cubic Ba2LuFeO6 (Fm-3m, cubic)
functional: LAK
remark: not the ground state
formation energy per atom: -2.8 eV/atom

tetragonal ZrCuAg (I4mm, tetragonal)
functional: HSE
remark: doubtful: it includes the strain energy of another functional's geometry
formation energy per atom: 0.0 eV/atom

orthorhombic ordered Sn0.2Si0.8C (Imm2, orthorhombic)
functional: r²SCAN
ρ: 4.274 g/cm^3
average nearest-neighbour interatomic distance: 1.904 Å
lattice parameter along the a axis: 3.166 Å
lattice parameter b: 15.91 Å
lattice constant c: 4.490 Å
average distance between C and its 4 nearest neighbours: 1.949 Å

Ga5AsSb4 (Imm2)
functional: HSE
calculated min. direct gap: 0.650 eV
experiment: GaAs0.2Sb0.8 (alloy, F-43m): band gap = 0.68 eV (polycrystal, 300 K, optical)

tetragonal W4Ru (I4/mmm, tetragonal)
functional: GGA-PBEsol
product of resistivity and electron mean free path in the ab plane: 5.593 10⁻¹⁶ Ω m²
c-axis resistivity–mean free path product: 6.892 10⁻¹⁶ Ω m²
polycrystalline Poisson's ratio ν (Hill average): 0.362
longitudinal acoustic velocity (polycrystalline average): 4.948 km/s
polycrystalline shear wave velocity: 2.301 km/s
elastic Debye temperature θD: 310.6 K

orthorhombic Ag2GeTe3 (Cmc2_1, orthorhombic)
functional: MACE-MPA-0 (machine-learned potential)
elastic Debye temperature θD: 133.0 K

hexagonal BaPt2Zn3 (P6/mmm, hexagonal)
functional: LDA
calculated electronic band gap: 0.0 eV

rhombohedral Ir4P4Te3S (R3, rhombohedral), -1.5% biaxial strain parallel to (0001)
functional: GGA-PBEsol
lowest zone-center optical phonon frequency (negative if imaginary): 112.1 cm^-1

trigonal SiBiS3 (P-31m, trigonal)
functional: PET-OMAD-S+D3(BJ) (machine-learned potential)
G_VRH: 14.72 GPa
VRH Young's modulus: 38.56 GPa
C11: 78.59 GPa
C12: 36.45 GPa
C13: 13.68 GPa
C33: 42.62 GPa

Cd3Hg2Se3Te2 (Cm)
functional: PET-OMat-S (machine-learned potential)
mean atomic volume: 33 Å3/atom

tetragonal V2Nb2CN3 (P4mm, tetragonal)
functional: PET-OMAD-S (machine-learned potential)
bulk modulus B: 293 GPa

orthorhombic TaNi2 (Cmmm, orthorhombic)
functional: HSE
calculated electronic band gap: 0.0 eV